DFT results

MgAl2Nb6C3 (space group Cm) | PET-OMAD-S (machine-learned potential) | isotropic aggregate V_S: 3.811 km/s | Debye temperature derived from elastic moduli: 513.7 K
In3Bi3TeSe5 (space group Cm) | MACE-MPA-0 (machine-learned potential) | isotropic aggregate V_S: 1.299 km/s | Debye temperature derived from elastic moduli: 137.3 K
Cu4Hg2Si2S4TeSe3 (space group P1) | PET-OMat-S (machine-learned potential) | isotropic aggregate V_S: 2.079 km/s | Debye temperature derived from elastic moduli: 247.6 K
NiRhAl4 (space group P4/mmm) | DFT (PBEsol) | isotropic aggregate V_S: 3.114 km/s | Debye temperature derived from elastic moduli: 415.7 K
La2AgAuSi2 (space group C2/m) | DFT (PBEsol) | isotropic aggregate V_S: 2.371 km/s | Debye temperature derived from elastic moduli: 278.4 K
InGa3AsBiSb2 (space group Fmm2) | PET-OMAD-S (machine-learned potential) | isotropic aggregate V_S: 1.917 km/s | Debye temperature derived from elastic moduli: 207.0 K
FeCo4Ga5 (space group P4/mmm) | DFT (PBEsol) | isotropic aggregate V_S: 3.178 km/s | Debye temperature derived from elastic moduli: 468.5 K
ZnCd2HgTe4 (space group P-42m) | MACE-MPA-0 (machine-learned potential) | isotropic aggregate V_S: 1.530 km/s | Debye temperature derived from elastic moduli: 156.2 K
CdInGaSiAs4 (space group I-4) | DFT (PBEsol) | isotropic aggregate V_S: 2.502 km/s | Debye temperature derived from elastic moduli: 285.6 K